Calculated properties

PBEsol gives the band of the O-H stretch of hydrogen-bonded OH bonded to Si (the 2nd highest in wavenumber of 3 such; one mode per cell) at the reacting site after the step O-H* + Si(nPr)(OMe)3 → O-Si(OMe)3* + C3H8 on hydroxylated α-cristobalite SiO2(101) (single silanols, 4.9 OH/nm²) (in-plane cell area of 1.6 nm²) (remark: not checked against measurements; the product may have lower forms) a surface-normal component of the infrared intensity per cell of 200 km/mol. r²SCAN+rVV10 predicts that a Si atom (in Cl5Si2; bonded to 2 Cl and Si, and to Ge of the surface) of the adsorbed product of the step Ge-H* + Si2Cl6 → Ge-Si(SiCl3)Cl2* + HCl (SiCl3 = trichlorosilyl) on Ge(100)-(2×1), with one H on each dimer atom (coverage 0.78 per nm²) (remark: the product may have lower forms) has a d(Si–Cl) of 2.06 Å, a length of the Si–Si bond of 2.33 Å, a Si(adsorbate)-Ge(surface) bond distance of 2.38 Å and a height relative to the topmost heavy atom of the surface before adsorption of 2.0 Å. optB88-vdW//rev-vdW-DF2 predicts that the reaction H2O* + Br* → HBr* + OH* on Si-terminated Mo5Si3(110) (remark: the same calculation in rev-vdW-DF2 missed its lab check; the path's real top is probably higher; only an estimate, as no saddle converged) has an E_act vs. separately adsorbed reactants of 0.93 eV. HISS predicts that interstitial C near the interface of HfO2/SiO2 on Si(001) (model 2) (0.1 Å into the amorphous SiO2 from interface 3, the second interface of SiO2 with HfO2, bonded to 2 O + 1 Si at charge +2, bonded to 1 Hf + 1 O + 1 Si at charge -1) (remark: one site in one model; a metastable level in HSE06; includes a wider rearrangement of the stack; not converged with the cell's size; the same calculation in HSE06 missed its lab check) has a trap energy E_T − E_V for the +2/+1 transition, referenced to the Si valence band of 0.73 eV and a trap energy E_T − E_V for the +1/0 transition, referenced to the Si valence band of 0.73 eV. r2SCAN gives an O atom (bonded to 3 Ga; 3.30 Å from the defect) at interstitial H (charge +1; as a hydroxyl; nearest metals Ga at 2.3 Å, Ga at 2.4 Å, Ga at 2.6 Å, Zn at 2.6 Å and Ga at 3.1 Å) in amorphous Ga-Zn mixed oxide with a molar Ga-to-Zn ratio of 5:1 (remark: not checked against measurements; a learned potential made the glass; without the cell's charged background, about 0.2 eV higher per unit of positive charge; with the core hole its sign may differ) an initial-state O 1s binding energy relative to the average for oxygen in the defect-free film of 0.48 eV and a change in the atom's initial-state O 1s binding energy on introducing the defect of 0.03 eV. rev-vdW-DF2 on r²SCAN+rVV10 geometries gives one Ar atom in amorphous Na2Si2O5 (at one cell's lowest site, centred 3.01 Å from the nearest atom of the undisturbed glass, closest contact Ar to Na 3.04 Å) (remark: not checked against measurements; a learned potential made the glass) an insertion energy (from the gas phase, negative when bound) of -0.16 eV. LAK on r²SCAN geometries gives a Zn atom (bonded to 3 O; to 4 O without the defect; 2.05 Å from the defect) at an O vacancy with one H 2.6 Å away (charge -1; as H on metal; the missing O was bonded to 4 Zn; the metals nearest to the vacant site are Zn at 1.5 Å, Zn at 1.6 Å, Zn at 1.8 Å, Zn at 2.1 Å and Zn at 3.5 Å) in amorphous Ga-Zn oxide (Ga:Zn = 1:2) (remark: such values missed their lab check; a learned potential made the glass; metals trap two of the electrons, and in HSE06 such forms are almost never as stable as charge +1) a ⁶⁷Zn NQCC (C_Q) of 34.3 MHz. ωB97M-V/SMD//B3LYP-D4 with no outer waters gives the aqueous conversion of [WF(OH)4(H2O)]⁻ (octahedral, triplet) to [WF(OH)4]⁻ (trigonal bipyramidal, triplet) (any H2O consumed or released counted as liquid water) (remark: not checked against measurements) a change in standard Gibbs free energy at 25 °C of 0.1 kJ/mol. HSE06-D3(BJ)//r²SCAN+rVV10 gives the ligand transfer F* + BCl3 → Cl* + BFCl2, which hands Cl to a top Mg atom (originally bonded to 5 F; already with 1 Cl in place of as many F) on MgF2(110) (1.58 nm² cell) (remark: r2SCAN+rVV10 missed its lab check on barriers; a lower path may exist) a reaction barrier with respect to the adsorbed reactant of 1.03 eV, a transition-state energy relative to the separated reactants of -0.08 eV and a backward barrier from the adsorbed product state of 0.29 eV. rev-vdW-DF2 with HSE06 band edges predicts that a selenium-on-oxygen substitution in rhombohedral NbLiO3 (R3c, #161) (chemical potentials referenced to the elemental phases) (remark: not checked against measurements) has an energy of defect formation with the Fermi level at the gap centre of 4.85 eV and a preferred defect charge q with the electron chemical potential at mid-gap of 2 e. optB88-vdW on rev-vdW-DF2 geometries gives an ordered monolayer of the carboxylic acid C9H18O2 (R-COOH → RCOO* + ½ H2, R = octyl) on bare Re(0001) (remark: this kind of calculation missed its lab check) a coverage Γ of lowest E per molecule (tested at 3.81, 4.36 and 5.08) of 4.36 molecules/nm². r²SCAN+rVV10 predicts that GaMe3 adsorbed on Si(111), with one OH on each top Si atom (coverage 0.87 per nm², intact) (remark: an idealized termination) has an adsorption-induced deformation energy of the surface of 0.26 eV, an adsorbate preparation energy of 0.15 eV, an interaction energy between the deformed adsorbate and the deformed surface of -1.18 eV and a non-local van der Waals contribution to the adsorption energy of -0.32 eV.